DFT results

| compound | case | functional | remark | result |
|---|---|---|---|---|
| Ga-Zn-O in the amorphous phase (Ga:Zn at. ratio 1:5) | Zn atom (bonded to 4 O; to 5 O without the defect; 2.28 Å from the defect) at an O vacancy holding one H (charge -1; as H on metal; the missing O was bonded to 1 Ga and 3 Zn; nearest metals Ga at 1.7 Å, Zn at 1.8 Å, Zn at 2.3 Å, Zn at 2.6 Å and Zn at 3.1 Å) | r2SCAN | not checked against measurements; a learned potential made the glass; it may ionize in a larger cell; metals trap two of the electrons, and in HSE06 such forms are almost never as stable as charge +1; without the cell's charged background, about 0.2 eV higher per unit of positive charge; with the core hole its sign may differ | initial-state Zn 1s binding energy relative to the average for zinc in the defect-free film 0.03 eV; Zn 1s binding energy shift without final-state effects, relative to the same atom in the absence of the defect 0.40 eV |
| polar orthorhombic (Pca21) ZrO₂ with Ge on 6.25% of the cation sites and Ce on 6.25% of the cation sites | stress-free, one quasi-random Zr28Ge2Ce2O64 cell, single domain, axis 1 the long one and 3 along the polarization as counted from fluorite | HSE06 | not checked against measurements; the polar phase is strongly distorted | film piezoelectric modulus d33,f under substrate clamping, along c -12.76 pm/V |
| SiHF2 adsorbed on Si-terminated HfSi(210) (axes b < c < a) | - | r2SCAN+rVV10//rev-vdW-DF2 | the same calculation in rev-vdW-DF2 missed its lab check | E_f [HF(g)/SiH₄(g)/H₂(g) reference] -3.47 eV |
| one adsorbed titanium atom at a step with a triangular microfacet (B type) on the (0001) surface of osmium | - | transition-state theory on RPBE with r2SCAN+rVV10's prefactor | the same calculation in r2SCAN+rVV10 missed its lab check on barriers | ledge-diffusion hop rate per path along the step bottom at 25 °C 5.2e+06 s⁻¹; ledge-diffusion hop rate per path along the step bottom at 100 °C 7.3e+07 s⁻¹; ledge-diffusion hop rate per path along the step bottom at 250 °C 1.5e+09 s⁻¹; ledge-diffusion hop rate per path along the step bottom at 400 °C 7.8e+09 s⁻¹ |